YPTeSe$_3$ (P$\bar{1}$, No. 2) by r2SCAN+rVV10 → CB effective mass m$_e$* at 18° from the a* direction 0.63 m0, m$_e$* at 11° from [011] 0.91 m0, m$_e$* at 17° from [1$\bar{1}$1] 1.3 m0
SrBiCoRuO6 (Pc) by r2SCAN+U → magnitude of the spin contribution to the cobalt magnetic moment in the presence of SOC 2.59 μ_B, magnitude of the spin contribution to the ruthenium magnetic moment in the presence of SOC 1.44 μ_B
CoAl3 (Pnma) by DFT (r2SCAN) → zz component of the Co electric-field-gradient tensor in its principal axis system -2.71 ×10²¹ V/m², quadrupole asymmetry parameter for cobalt 0.32, magnitude of the Co quadrupole coupling constant 27.5 MHz, highest Co NQR frequency 5.84 MHz
LiRaLaTeO$_6$ (F$\bar{4}$3m, No. 216) by DFT (r2SCAN) → Te 5p electron count per atom (filled states) 1.2, barycentre of the filled part of the Te 5p band referenced to the valence band edge E$_v$ -4.75 eV, O 2p electron count per atom (filled states) 5.1, barycentre of the filled part of the O 2p band referenced to the valence band edge E$_v$ -1.81 eV
intermetallic Fe$_2$Ni (Immm, No. 71) by DFT (r2SCAN) → cell volume per atom 11.6 Å3/atom
yttrium copper sulfide (YCu$_2$S$_3$) (C2/m, No. 12) by DFT (r2SCAN) → imaginary part of the interband dielectric function at 3 eV 4.3, imaginary part of the interband dielectric function at 5 eV 6.5
La3Ni3Si (C2/m) by DFT (r2SCAN) → unscreened Drude ħω_p 2.62 eV, lowest principal unscreened plasma frequency 1.77 eV, lowest plasmon energy ħω_pl 12.74 eV, quasi-static Q$_{LSPR}$ (−ε$_1$/ε$_2$) at 633 nm 0.18, percentage of solar radiation absorbed by an opaque slab 41 %, luminous transmittance T$_{lum}$ for a 10 nm thin film 25 %
intermetallic Ba$_2$Ag$_3$InSn$_4$ (P$\bar{4}$m2, No. 115) by DFT (r2SCAN) → ρ × λ (worst axis) 50.3 ×10⁻¹⁶ Ω m²
CrRh3As4 (Pm) by DFT (r2SCAN) → As 4p electron count per atom (filled states) 3.4, normalized first moment of the occupied As 4p projected density of states about E$_F$ -4.59 eV
μ-Mo$_6$Co$_7$ by DFT (r2SCAN) → E$_f$ 0.08 eV/atom
intermetallic ZrAg$_3$ (Pmmn, No. 59) by DFT (r2SCAN) → unscreened Drude ħω_p 3.81 eV, lowest principal unscreened plasma frequency 3.27 eV, lowest plasmon energy ħω_pl 10.31 eV, quasi-static Q$_{LSPR}$ (−ε$_1$/ε$_2$) at 633 nm 0.08, percentage of solar radiation absorbed by an opaque slab 44 %, luminous transmittance T$_{lum}$ for a 10 nm thin film 29 %
intermetallic HfMn$_5$Al$_7$ (Imm2, No. 44) by DFT (r2SCAN) → incompressibility 102 GPa